At the HSE06 level, an Au-for-Si substitution (Au_Si) in zinc-blende SiC (3C polytype, charge 0, spin 3/2, about Td symmetry, nucleus: Au with 4 C at 2.12 to 2.13 Å, part of the defect and with the most spin) (remark: transition-metal guests' couplings missed their lab check; the orbital term is left out, and may be large) shows a ¹⁹⁷Au principal hyperfine coupling constant of smallest magnitude of -76.8 MHz, a middle-magnitude ¹⁹⁷Au hyperfine A-tensor eigenvalue of -76.8 MHz, a largest-magnitude ¹⁹⁷Au hyperfine A-tensor eigenvalue of -76.8 MHz and a core-polarization term of ¹⁹⁷Au A_iso of -16.7 MHz. At the HSE06 level, Au on Ti's site in tetragonal SrTiO3 in I4/mcm (charge 0, spin 1/2, about C1 symmetry, nucleus: Au with 6 O at 1.98 to 2.15 Å, part of the defect and with the most spin) (remark: transition-metal guests' couplings missed their lab check; this charge is never the stable one; some of the distortion may be the host's own; the orbital term is left out, and may be large) shows a ¹⁹⁷Au principal hyperfine coupling constant of smallest magnitude of -18.6 MHz, a middle-magnitude ¹⁹⁷Au hyperfine A-tensor eigenvalue of -77.8 MHz, a largest-magnitude ¹⁹⁷Au hyperfine A-tensor eigenvalue of -78.8 MHz and a core-polarization term of ¹⁹⁷Au A_iso of -79.0 MHz.